Measurements on CdTe (F-43m) find a cohesive energy of 2.05 eV per atom (atomization energy per formula unit). Measurements on CdTe (cubic, F-43m) find a density of 5.85 g/cm³. According to r2SCAN+rVV10, cadmium telluride [Pm-3n, cubic] has a density of 4.60 g/cm³, an energy above competing phases of 153 meV/atom and a cohesive energy of 2.28 eV/atom. At the r2SCAN+rVV10 level, ScPt2CsTe6 [P-31m, trigonal] shows a density of 6.00 g/cm³, an energy above competing phases of 105 meV/atom and a cohesive energy of 3.97 eV/atom. At the PBE level, Pt17Gd2 [R-3m, rhombohedral] shows a magnetic moment of 0.00 μB per atom. According to HSE06, YAgCs2Br6 [Fm-3m, cubic] has a magnetic moment of 0.00 μB per atom. At the r2SCAN level, Ta2ThSrO8 [P2, monoclinic] shows a magnetic moment of 0.00 μB per atom. According to r2SCAN+U+rVV10, NiMg3O4 [I4/mmm, tetragonal] has a magnetic moment of 0.00 μB per atom. According to r2SCAN+rVV10, Cs2PbFeC6N6 [R-3, rhombohedral] (without spin polarization) has a formation energy of -0.15 eV per atom. At the r2SCAN level, In3Rb2 [I4/mmm, tetragonal] shows a formation energy of -0.27 eV per atom. At the r2SCAN+U level, Sr2VMoO6 [P21/c] shows a magnetic moment of 0.00 μB per atom. At the r2SCAN+U level, cobalt trifluoride [C2/c, monoclinic] shows a computed least direct gap of 2.51 eV. According to rev-vdW-DF2, SnRbClF2 [Cm, monoclinic] has a formation energy of -2.25 eV per atom. According to PBE, Ta3MnO6 [Immm, orthorhombic] has a largest atomic moment of 4.11 μB, a magnetisation of 0.00 T, a size of the spin polarisation at Fermi level of 0.0 % and a lead of parallel spins over the best other order of -23 meV per magnetic atom. According to HSE06, cubic perovskite TlMnCl3 [Pm-3m] has a computed band gap of 4.96 eV. According to PBE, CsGeIO6 [P312, trigonal] has a density of 4.51 g/cm³, an energy above competing phases of 26 meV/atom and a cohesive energy of 3.74 eV/atom. According to r2SCAN+rVV10, potassium triborate [P2_1/c, monoclinic] has a bulk modulus of 43 GPa. When LuSr2SbO6 (cubic, Fm-3m) is measured, the density is 6.9 g/cm³. At the r2SCAN level, LuSr2SbO6 [C2/m, monoclinic] shows a density of 6.86 g/cm³, an energy above competing phases of -79 meV/atom and a cohesive energy of 5.70 eV/atom.